DFT results

DFT-r2SCAN run on CoSi2 in Fm-3m, off-center O on the Co site (remark: not checked against measurements) finished: formation energy relative to that of O's most stable site (extreme Co-rich limit, where a native defect costs no energy) = 0.24 eV
DFT-r2SCAN run on Al3Zr in I4/mmm, O–vacancy complex (O_i–V_Zr), D023 structure (remark: not checked against measurements) finished: formation energy relative to that of O's most stable site (extreme Al-rich limit, where a native defect costs no energy) = 0.00 eV, formation energy relative to that of O's most stable site (extreme Zr-rich limit, where a native defect costs no energy) = 2.03 eV, formation energy relative to that of O's most stable site (chemical potentials midway between their two extremes) = 0.62 eV